Li₂NbO₆Ta (#146) was studied in r2SCAN (remark: doubtful: it includes the strain energy of another functional's geometry), where its heat of formation equals -2.92 eV per atom.